First-principles data

| compound | system | functional | remark | base-10 logarithm of the equilibrium fractional coverage of the intact adsorbate at 250 °C, without reactions |
|---|---|---|---|---|
| non-crystalline SiO$_2$ with 4.1 surface OH groups per square nanometer | NH3 adsorbed on a full inhibitor layer of acetic acid (bound by AcOH + OH* → C2H3O2* + H2O; 3.4 per nm²), 1.45 nm² supercell, gas pressure 10 Pa | transition-state theory on r2SCAN+rVV10 | this method missed its lab check on layers' densities and losses; one patch of a glass that a learned potential made; the slab has a lower form | -6.7 |